First-principles data

## Ta2NbCo9 (R-3m), (0001) surface, 18.5 Å film
r2SCAN results
calculated energy gap: 0.00 eV

## ZrAuGa (P6_3mc)
HSE06 results
calculated energy gap: 0.00 eV

## GaAlSe3 (Cmc2_1), freestanding sheet, 3L
HSE06+D3 results
calculated energy gap: 2.75 eV

## AuAgSb(110) slab (F-43m), slab thickness = 18.2 Å
optB86b-vdW results
calculated energy gap: 0.00 eV

## CuZnBi (F-43m)
HSE06 results
calculated energy gap: 0.00 eV

## Sc2Te (C2/m)
LDA results
calculated energy gap: 0.00 eV

## SrPd2Al (Pmmn)
HSE06 results
calculated energy gap: 0.00 eV

## Ir2Sb2SeS (P21)
PBEsol results
calculated energy gap: 1.16 eV